DFT results

1. Al in No. 225, Al vacancy at the intrinsic stacking fault on (111), relative to its site in the bulk: r²SCAN (VASP) (remark: not checked against measurements) site energy (1.2 Å from the fault's middle, in hexagonal stacking) -0.053 eV, site energy (3.5 Å from the fault's middle, in cubic stacking) -0.031 eV, site energy (5.8 Å from the fault's middle, in cubic stacking) 0.015 eV, site energy (10.4 Å from the fault's middle, in cubic stacking) -0.001 eV
2. aqueous-phase complex formation step [AuBr$_2$(H$_2$O)$_2$]⁺ + Br⁻ ⇄ [AuBr$_3$(H$_2$O)] + H$_2$O: ωB97M-V/SMD//B3LYP-D4 with 12 explicit outer waters plus a DLPNO-CCSD(T) correction found without them (remark: the same calculation in ωB97M-V/SMD missed its lab check; the method's mean absolute error on like measurements is 2.3 log units) log10 of the binding constant at 25 °C 7.5
3. TiSi$_2$ in No. 70, vacancy-mediated lanthanum diffusion, on Si's site, paired with a vacancy of Si, axes a < b < c: r2SCAN (remark: this method missed its lab check; may not be converged with the cell's size) activation energy of diffusion at a fixed vacancy concentration 0.21 eV
4. GaAs (F-43m) with Bi on 6.25% of the As sites (1.4×10²¹ cm⁻³), periodic array of neutral dopants, at the undoped r2SCAN lattice, no spin-orbit coupling: TASK on r²SCAN geometries (remark: not checked against measurements) band velocity relative to the undoped band's (corrected for the array's band folding, conduction band, at the level that one electron per dopant would reach) 1.02, spectral weight kept by the unfolded band (conduction band, at the level that one electron per dopant would reach) 95 %, share of the band on Bi (conduction band, at the level that one electron per dopant would reach) 1.9 %, share of the band on the replaced atom before doping (conduction band, at the level that one electron per dopant would reach) 2.4 %